Calculated properties

## freestanding 2H-phase MoS2 monolayer with one S atom replaced by C under 2% in-plane biaxial compression
HSE06 results
remark: not checked against measurements
formation energy when neutral (from graphite and α-S): 4.00 eV

## Cl adatom on freestanding monolayer 2H-WS2 under 4% biaxial tensile strain
HSE06 results
remark: not checked against measurements
ΔH_f(q = 0) vs Cl2 gas: 0.77 eV